Simulation summary

- SrMgCu₂ (space group R3m), at the lattice parameters of SrMgZn₂: DFT (PBEsol) density of states within about 0.2 eV of the Fermi energy 0.497 states/eV per atom, average Fermi velocity 6.198 10⁵ m/s, orientationally averaged unscreened plasma frequency 5.106 eV, Drude ħω_p (ab-plane component) 5.683 eV, ρ0λ averaged over transport directions 14.34 10⁻¹⁶ Ω m², ρ0λ within the basal plane 12.18 10⁻¹⁶ Ω m²
- ScSbF₆ (space group C2/m), at the lattice parameters of InSbF₆: r2SCAN50 calculated smallest direct gap 8.689 eV
- Ti₂ZrC (space group P6₃/mmc): PET-OMAD-S (machine-learned potential) GH 49.83 GPa, polycrystalline Young's modulus (Hill) 130.7 GPa, elastic stiffness constant C11 232.5 GPa, elastic stiffness constant C12 92.50 GPa, elastic stiffness constant C13 59.44 GPa, elastic stiffness constant C33 170.8 GPa
- Ga₂AlSbAs₂ (space group Cm): DFT (r2SCAN) direction-averaged hole mass mh (harmonic mean) 0.148 m₀, GH 41.61 GPa, polycrystalline Young's modulus (Hill) 103.2 GPa, Poisson's ratio νH in the Hill approximation 0.240, Vickers hardness HV from an empirical formula 6.283 GPa
- FePtNi₂B₂ (space group Fmm2): PBEsol+DMFT largest screened d-shell local moment in the paramagnetic phase 1.209 Bohr magnetons, maximum instantaneous local moment of a d shell 2.075 Bohr magnetons, mass enhancement m*/m 2.073
- Ba₂PbSrO₄ (space group P4/mmm): WC formation enthalpy -2.24 eV per atom
- HfZr₂Co₆Sn₃ (space group Immm): DFT (PBEsol) density of states within about 0.4 eV of the Fermi energy 0.489 states/eV per atom, spin polarization P close to the Fermi level -1.86 %, GH 83.52 GPa, polycrystalline Young's modulus (Hill) 216.2 GPa, maximum local spin moment 1.064 Bohr magnetons, Poisson's ratio νH in the Hill approximation 0.295
- RbCrSe₂ (space group I4̄m2): WC net magnetic moment μ 0.75 μB/atom
- ordered Zr₁.₅Ti₀.₅VC₃ (space group P3m1), at the lattice parameters of Ta₃TiV₂C₆: hybrid DFT (HSE06) density of states within about 0.4 eV of the Fermi energy 0.217 states/eV per atom
- AlGaTe₅ (space group I4̄): TM volume 30.2 Å^3/atom
- BaInGeH (space group P3m1): SevenNet-0 (machine-learned potential) minimum optical phonon frequency ω_min at the Γ point (imaginary modes negative) 54.13 1/cm
- aluminum niobate (space group Pnc2): DFT (r2SCAN) volume 10.1 Å^3/atom
- Sr₆Ca₂N₄Se (space group R3m): DFT (PBEsol) (remark: doubtful: the gap is so narrow that the bands may be inverted) direction-averaged hole mass mh (harmonic mean) 0.689 m₀
- In₇P₄As₂Sb (space group R3m): DFT (PBEsol) formation enthalpy -0.16 eV per atom
- Cu3Rh (space group P63/mmc): MS1 formation enthalpy 0.07 eV per atom
- YNi₂GeSb (space group I4mm): rSCAN density of states within about 0.2 eV of the Fermi energy 0.445 states/eV per atom